DFT results

When the (10-10) surface of TiNi3-type ThPd3 (P63/mmc) is calculated with r2SCAN meta-GGA, the surface energy is 1.5 J/m2.
We ran r2SCAN meta-GGA on a (0 1 2) slab of MnPd2 (Pnma) and found that its surface energy is 1.7 J/m2.
We ran DFT (PBEsol) on a (01-15) slab of GaNiSn (R-3m) (NSP calculation) and found that its surface energy is 1.0 J/m2.
When the (101) surface of SrCaGe (Pnma) is calculated with r2SCAN+rVV10, the surface energy is 0.8 J/m2.